Q: What does r2SCAN meta-GGA give for Mg-site Pt (site 2 of 2) in trigonal magnesium orthosilicate (P-3m1, No. 164) (dopant: Pt, 25%)?
A: The total spin magnetic moment of the cell is 2 Bohr magnetons and the maximum atom-resolved spin moment is 1.312 Bohr magnetons.

Q: What does GGA-PBEsol give for Co5IrPd6 (Cm) (close pair) (remark: doubtful)?
A: The total spin magnetic moment of the cell is 22.79 Bohr magnetons.